Simulation summary

| compound | symmetry | theory | remark | result |
|---|---|---|---|---|
| Mn2CoSi3 | P63/mcm | DFT (r2SCAN) | - | site magnetic moment (max.) 2.49 μ_B; saturation magnetization 0.00 T; modulus of the electron spin polarization P(EF) 0.00 %; E(lowest non-FM order) − E(FM) -125 meV per magnetic atom |
| Pt3AgO | P21/c | DFT (r2SCAN) | the magnetic order is undecided | site magnetic moment (max.) 0.36 μ_B; saturation magnetization 0.09 T; modulus of the electron spin polarization P(EF) 2 %; E(lowest non-FM order) − E(FM) 0.0 meV per magnetic atom |
| ReCoCu2AuGe | P21/m | DFT (r2SCAN) | the magnetic order is undecided | site magnetic moment (max.) 1.88 μ_B; saturation magnetization 0.26 T; modulus of the electron spin polarization P(EF) 12 %; E(lowest non-FM order) − E(FM) 0.0 meV per magnetic atom |
| CrNiC | #57 | DFT (r2SCAN) | - | site magnetic moment (max.) 1.04 μ_B; saturation magnetization 0.00 T; modulus of the electron spin polarization P(EF) 0.00 %; E(lowest non-FM order) − E(FM) -24 meV per magnetic atom |
| NiGaSbS4 | #10 | r2SCAN+rVV10 | - | site magnetic moment (max.) 1.41 μ_B; saturation magnetization 0.00 T; E(lowest non-FM order) − E(FM) -25 meV per magnetic atom |
| Li2Mn3Ga2Te8 | F222 | DFT (r2SCAN) | - | site magnetic moment (max.) 4.31 μ_B; saturation magnetization 0.00 T; E(lowest non-FM order) − E(FM) -11.8 meV per magnetic atom |
| Cu2PtRuO5 | #10 | DFT (r2SCAN) | the magnetic order is undecided | site magnetic moment (max.) 0.79 μ_B; saturation magnetization 0.01 T; modulus of the electron spin polarization P(EF) 3 % |
| vanadium(IV) oxide (VO2) | #14 | DFT (r2SCAN) | - | site magnetic moment (max.) 0.80 μ_B; saturation magnetization 0.35 T; E(lowest non-FM order) − E(FM) 16 meV per magnetic atom |
| Hg2MnF6 | #13 | r2SCAN+U+rVV10 | - | site magnetic moment (max.) 4.24 μ_B; saturation magnetization 0.00 T; E(lowest non-FM order) − E(FM) -2 meV per magnetic atom |
| W2NiC2 | #44 | DFT (r2SCAN) | the magnetic order is undecided | site magnetic moment (max.) 0.72 μ_B; saturation magnetization 0.07 T; modulus of the electron spin polarization P(EF) 10 %; E(lowest non-FM order) − E(FM) 0.0 meV per magnetic atom |
| TlFeTe2 | #15 | r2SCAN+rVV10 | - | site magnetic moment (max.) 3.43 μ_B; saturation magnetization 0.00 T; E(lowest non-FM order) − E(FM) -309 meV per magnetic atom |
| Zr4V3CrAs4 | #6 | DFT-PBEsol | the magnetic order is undecided | site magnetic moment (max.) 0.88 μ_B; saturation magnetization 0.04 T; modulus of the electron spin polarization P(EF) 12 %; E(lowest non-FM order) − E(FM) 3 meV per magnetic atom |
| YMnTe3 | Pnma | r2SCAN+rVV10 | - | site magnetic moment (max.) 4.07 μ_B; saturation magnetization 0.34 T; modulus of the electron spin polarization P(EF) 78 %; E(lowest non-FM order) − E(FM) 20 meV per magnetic atom |
| WMn5Al2 | #123 | DFT (r2SCAN) | - | site magnetic moment (max.) 3.80 μ_B; saturation magnetization 0.00 T; modulus of the electron spin polarization P(EF) 0.00 %; E(lowest non-FM order) − E(FM) -117 meV per magnetic atom |
| Rb2SrTc2O5F2 | I4/mmm | DFT (r2SCAN) | - | site magnetic moment (max.) 1.41 μ_B; saturation magnetization 0.00 T; E(lowest non-FM order) − E(FM) -427 meV per magnetic atom |
| CaCu3Ge2V2O12 | #201 | DFT (r2SCAN) | - | site magnetic moment (max.) 0.77 μ_B; saturation magnetization 0.00 T; E(lowest non-FM order) − E(FM) -46 meV per magnetic atom |
| AgCrVO4 | #11 | r2SCAN+U | the magnetic order is undecided | site magnetic moment (max.) 2.36 μ_B; saturation magnetization 0.00 T; modulus of the electron spin polarization P(EF) 0.00 %; E(lowest non-FM order) − E(FM) -4 meV per magnetic atom |
| MnTcF6 | #13 | DFT (r2SCAN) | - | site magnetic moment (max.) 4.03 μ_B; saturation magnetization 0.00 T; E(lowest non-FM order) − E(FM) -57 meV per magnetic atom |
| FeAl2Si2 | #12 | DFT (r2SCAN) | - | site magnetic moment (max.) 0.93 μ_B; saturation magnetization 0.00 T; modulus of the electron spin polarization P(EF) 0.00 %; E(lowest non-FM order) − E(FM) -11 meV per magnetic atom |
| CoPd5Si3 | #38 | DFT (r2SCAN) | the magnetic order is undecided | site magnetic moment (max.) 1.63 μ_B; saturation magnetization 0.00 T; modulus of the electron spin polarization P(EF) 0.00 %; E(lowest non-FM order) − E(FM) -3.8 meV per magnetic atom |
| Na2FeAlMo2O10 | #187 | DFT (r2SCAN) | - | site magnetic moment (max.) 3.68 μ_B; saturation magnetization 0.00 T; E(lowest non-FM order) − E(FM) -306 meV per magnetic atom |
| Mn(SH)Br | Pmn21 | r2SCAN+rVV10 | - | site magnetic moment (max.) 4.36 μ_B; saturation magnetization 0.00 T; E(lowest non-FM order) − E(FM) -74 meV per magnetic atom |
| BaCuFeO3 | #64 | r2SCAN+U | - | site magnetic moment (max.) 3.67 μ_B; saturation magnetization 0.00 T; E(lowest non-FM order) − E(FM) -118 meV per magnetic atom |
| Co2Zr2TaN5 | #1 | r2SCAN+rVV10 | - | site magnetic moment (max.) 1.92 μ_B; saturation magnetization 0.00 T; E(lowest non-FM order) − E(FM) -41 meV per magnetic atom |